Simulation summary

Task: estimate the r2SCAN result for Li2Cd2In (R-3m, #166).
Answer: width of the hyperbolic range of photon energy 0.00 eV, chroma C* 2, lightness L* 88, redness a* -1, yellowness b* 1 and least plasma energy over polarisations 6.76 eV

Q: What does r2SCAN+D4 give for hexagonal molybdenum(IV) telluride?
A: The density is 7.51 g/cm³ and the energy above competing phases is -79 meV/atom.
Experiment gives it a density of 7.7 g/cm³ (hexagonal, 298 K).

Task: estimate the r2SCAN+rVV10 result for Cs2TiOF4 (Pna2_1, #33).
Answer: volume 19 Å³/atom

Q: What does r2SCAN give for Hg24Pb17Se11 (Amm2, #38)?
A: The density is 10.39 g/cm³, the energy above competing phases is 23 meV/atom, the cohesive energy is 1.93 eV/atom and the states at Fermi level is 0.28 per eV per atom.

Task: estimate the PBE with spin-orbit coupling result for PbIn2Te4 (I-4, #82).
Answer: spin splitting at the valence edge in PBE 67 meV, spin splitting at the conduction edge in PBE 74 meV and valley splitting of the valence edge in PBE 67 meV

Task: estimate the r2SCAN+rVV10 result for matlockite (PbClF) (P4/nmm).
Answer: density 7.24 g/cm³, energy above competing phases -47 meV/atom and cohesive energy 3.86 eV/atom
When it is measured, the density is 7.13 g/cm³ (matlockite, calculated from X-ray cell).

Q: What does DD-r2SCANH give for Sc2S3 (C2/m)?
A: The excess of the least direct gap over the band gap by DD-r2SCANH is 0.59 eV.

Q: What does r2SCAN give for MgTi5N6 (C2/m, #12)?
A: The share of sunlight that a flat surface absorbs is 38 %, the transmittance of daylight through a film 200 nm thick is 0.0 % and the ratio of the second-greatest to the greatest of the three principal plasma energies is 0.84.

Q: What does anisotropic Eliashberg theory in PBEsol give for LiTc3Pd2 (P-6m2, #187)?
A: The superconducting temperature by anisotropic Eliashberg theory is 10.6 K.

Q: What does r2SCAN give for NaSrPd2H4 (P4/mmm, #123)?
A: The density is 5.54 g/cm³, the energy above competing phases is 19 meV/atom, the cohesive energy is 3.01 eV/atom and the states at Fermi level is 0.15 per eV per atom.

Task: estimate the r2SCAN+rVV10 result for RaHfSeS2 (I4/mcm).
Answer: static dielectric constant 50

Task: estimate the r2SCAN result for chalcopyrite MgSiP2 (I-42d).
Answer: calculated Kane energy of the transition across the least direct gap 0.00 eV

Q: What does r2SCAN give for Ca6BiAsN2 (Fm-3m, #225)?
A: The density is 4.11 g/cm³, the energy above competing phases is 12 meV/atom and the cohesive energy is 3.97 eV/atom.

Q: What does r2SCAN+rVV10 give for BaPb3S4 (Pm-3m, #221)?
A: The electron effective mass is 0.20 m_e.

Task: estimate the r2SCAN+rVV10 result for divanadium pentoxide (C2/m, #12).
Answer: Debye mean of the sound speeds 2.87 km/s, highest sound speed in any direction 8.64 km/s, lowest sound speed in any direction 1.97 km/s, acoustic impedance of a polycrystal 18.5 MRayl and least lattice thermal conductivity at 300 K by Cahill's model 1.02 W/(m K)

Q: What does r2SCAN give for RhSi2P2 (P2_1/c, #14)?
A: The formation energy is -0.4 eV/atom.

Q: What does HSE06 give for Zn2(NH2)F3 (Cm, #8)?
A: The volume is 13 Å³/atom.

Task: estimate the r2SCAN result for RuB2 (Pmmn).
Answer: magnetic moment 0.0 μB/atom

Q: What does r2SCAN give for disodium ditungstate (Cmce, #64)?
A: The density is 5.53 g/cm³, the energy above competing phases is -3 meV/atom and the cohesive energy is 5.79 eV/atom.

Task: estimate the r2SCAN result for CaAs2O6 (P-31m).
Answer: electronic permittivity by r2SCAN 3.35

Task: estimate the HSE06 result for CsCdP (Cmcm, #63).
Answer: calculated least direct gap 1.69 eV, density 3.95 g/cm³ and energy above competing phases 107 meV/atom

Q: What does HSE06 give for CaCrN2 (I-42d, #122)?
A: The calculated least direct gap is 0.27 eV.

Q: What does HSE06+D3 give for NaMgBi (Pnma, #62)?
A: The calculated least direct gap is 0.83 eV and the density is 5.51 g/cm³.

Q: What does DD-r2SCANH with spin-orbit coupling give for AgPb2InS4 (C2/m, #12)?
A: The calculated band gap is 1.2 eV.